Computed values

At the GGA-PBE level, the (010) orthorhombic hafnium titanium carbide Hf2TiC3 surface (space group Cmmm, orthorhombic) (13.5 Å film) shows a density of electronic states g(E) within roughly 0.2 eV on either side of the Fermi level of 0.153 states/eV per atom.